1. O adsorbed on monolayer Rh on Pd/Ir(111) under +6% strain: PET-MAD (a learned potential) O adatom adsorption energy (1/4 ML) -3.73 eV, O adsorption energy (θ = 1/4 → 1/2 ML) -3.03 eV, adsorption energy E$_{ads}$ of the O added between 1/2 and 1 ML -2.26 eV, out-of-plane O vibration frequency at 1/4 monolayer 412 1/cm
2. Ge hopping along Si¹⁺-O-Si⁴⁺ at a Si(110)/SiO2 interface, model D (across 11: Si-O-Si 130°): HSE06 formation energy (reference: atom in c-Si) 3.53 eV, migration energy barrier 0.759 eV
3. As_Ge substitutional defect with 1 Ti, 1 Ge and 3 Si nearest neighbors at site 4 in plane 3 of Si$_{0.5}$Ge$_{0.5}$/a-Ti$_{0.33}$(Si,Ge)0.67 interface sample 4: a tunnelling model on r²SCAN (VASP, relaxed) log₁₀(ρ$_{c}$ in Ω·cm²) -9.39
4. O$_{2}$ on Os_ML/Pd(111) (ε = -4.7%, θ$_{O}$ = 3/4 ML): r²SCAN (VASP) energy barrier for O$_{2}$ dissociation 0.54 eV, energy of dissociative adsorption of O$_{2}$ -3.08 eV, work function before O$_{2}$ adsorption 6.25 eV
5. Σ = 13 (510) CSL boundary in copper (second configuration) containing an impurity atom of sulfur in interstice 2: r²SCAN (our DFT code, on a learned potential's structure, coarse mesh) E$_{seg}$ per defect -1.06 eV, specific grain-boundary energy 0.576 J m⁻²
6. Al impurity on the Si site surrounded by 7 Ti and 3 Si (site 11) in the amorphous layer of an a-Ti$_{0.50}$(Si,Ge)0.50/Si$_{0.5}$Ge$_{0.5}$ contact (wide sample 3): r²SCAN (VASP, relaxed) energy change on segregation from the bulk -0.879 eV, electron Schottky barrier shift Δφ$_{Bn}$ 0.0234 eV, volume expansion caused by the dopant 3.87 Å3
7. C for Si in plane 1 (site 1, with 1 Ti, 1 Ge and 3 Si as neighbours) at a contact of amorphous Ti0.50(Si,Ge)0.50 on Si0.5Ge0.5, sample 17: PET-MAD (a learned potential, unrelaxed) energy change on segregation from the bulk -0.272 eV
8. Σ9(114) grain boundary in Co (structure 2) with C at interstitial sites 1 and 3: PET-OMATPES (a learned potential) E$_{seg}$ per defect -0.619 eV, specific grain-boundary energy 0.443 J m⁻², GB expansion e$_{GB}$ 0.359 Å
9. substitutional B on Si site 3 (2 Ti and 3 Si neighbors) in layer 1 of the a-Ti$_{0.50}$Si$_{0.50}$/Si interface (sample 15): r²SCAN (our DFT code, on VASP's structure) energy change on segregation from the bulk -0.419 eV, electron Schottky barrier shift Δφ$_{Bn}$ -0.0622 eV
10. oxygen adsorbed on Rh(111) strained by +3.5%: r²SCAN (VASP) O adatom adsorption energy (1/4 ML) -2.13 eV, O adsorption energy (θ = 1/4 → 1/2 ML) -1.69 eV, adsorption energy E$_{ads}$ of the O added between 1/2 and 1 ML -1.07 eV
11. C-doped Mo Σ3(112) grain boundary (interstitial site 1): LDA (Quantum ESPRESSO, on a learned potential's structure) E$_{seg}$ per defect -1.54 eV
12. oxygen adsorbed on Fe(110) strained by -4%: BEEF-vdW (Quantum ESPRESSO) O adatom adsorption energy (1/4 ML) -3.22 eV, O adsorption energy (θ = 1/4 → 1/2 ML) -1.92 eV, adsorption energy E$_{ads}$ of the O added between 1/2 and 1 ML -1.08 eV, adsorption-induced work-function shift ΔΦ at θ = 1/4 ML 0.43 eV